Calculated properties

crystal  symmetry  theory  net spin moment [μB per atom]
Cr3Hf2Ta3C8  #10  vdW-DF2  0.30